Computed values

Experimentally, ScBr3 (R-3) has an optical gap of 3.5 eV (p to d band edge, approximate, optical absorption). hybrid DFT (HSE06) predicts that scandium tribromide in No. 148 has a calculated VBM–CBM gap of 4.2 eV.
r2SCAN+rVV10 predicts that K<sub>2</sub>GaAlTe<sub>4</sub> in No. 132 has a largest Brillouin scattering figure of merit n⁷p²/ρv of 1676 10⁻⁹ m² s/kg, a mean refractive index change per unit pressure of 51.67 10⁻³ per GPa, a maximum stress-optic coefficient of 38.58 per TPa and a maximum acousto-optical figure of merit n⁶p²/(ρv³) for longitudinal sound waves of 84.35 10⁻¹⁵ s³/kg.